Task: estimate the DFT (r2SCAN) result for Al4ThC4 (I4/m, tetragonal).
Answer: compression modulus 172 GPa

Q: What does r²SCAN+rVV10 give for Sn4PbTe5 (I4/mmm, tetragonal)?
A: The compression modulus is 46 GPa.

Task: estimate the DFT (r2SCAN) result for CrNiAs2 (P-3m1).
Answer: compression modulus 110 GPa

Q: What does r²SCAN+rVV10 give for half-Heusler yttrium platinum bismuth?
A: The compression modulus is 101 GPa.

Task: estimate the DFT (r2SCAN) result for ZnPt5As (P4/mmm, tetragonal).
Answer: compression modulus 215 GPa

Task: estimate the r²SCAN+D4 result for RhPtTe3 (R-3m, rhombohedral).
Answer: compression modulus 60 GPa

Q: What does DFT (r2SCAN) give for AlCrB (Cmcm, orthorhombic)?
A: The compression modulus is 206 GPa.

Task: estimate the DFT (r2SCAN) result for AlW2B2 (Cmmm, orthorhombic).
Answer: compression modulus 274 GPa

Task: estimate the r²SCAN+rVV10 result for CdTl2SiTe4 (I-42m, tetragonal).
Answer: compression modulus 28 GPa

Q: What does r²SCAN+rVV10 give for aluminium monotelluride (P63/mmc, hexagonal)?
A: The compression modulus is 25 GPa.

Task: estimate the DFT (r2SCAN) result for Ti8Na3O16 (Pm, monoclinic).
Answer: compression modulus 152 GPa

Q: What does r²SCAN+rVV10 give for Ta3B2 (P4/mbm)?
A: The compression modulus is 276 GPa.

Q: What does r²SCAN+D4 give for Sb4TeSe2 (R-3m, rhombohedral)?
A: The compression modulus is 34 GPa.

Q: What does DFT (r2SCAN) give for Pb2K2Ge2O7 (P-3, trigonal)?
A: The compression modulus is 44 GPa.

Task: estimate the DFT (r2SCAN) result for AlZn3Tb4 (Im-3m, cubic).
Answer: compression modulus 65 GPa

Q: What does DFT (r2SCAN) give for NiPbF6 (R-3, rhombohedral)?
A: The compression modulus is 32 GPa.

Q: What does DFT (r2SCAN) give for Sr4Se3 (R-3m, rhombohedral)?
A: The compression modulus is 34 GPa.

Task: estimate the DFT (r2SCAN) result for Cu2BaGe (Pmmn, orthorhombic).
Answer: compression modulus 58 GPa

Q: What does r²SCAN+U give for CuCdAsO5H (Pnma, orthorhombic)?
A: The compression modulus is 103 GPa.

Q: What does DFT (r2SCAN) give for Mg2MnF6 (P-31m)?
A: The compression modulus is 96 GPa.

Q: What does DFT (LDA) give for Ga3SrGe (I4mm, tetragonal)?
A: The compression modulus is 62 GPa.

Q: What does DFT (r2SCAN) give for V3C (Cmcm, orthorhombic)?
A: The compression modulus is 259 GPa.

Task: estimate the DFT (r2SCAN) result for OsScB2 (Pnma, orthorhombic).
Answer: compression modulus 240 GPa

Q: What does DFT (r2SCAN) give for Ti3ON (R3c, rhombohedral)?
A: The compression modulus is 229 GPa.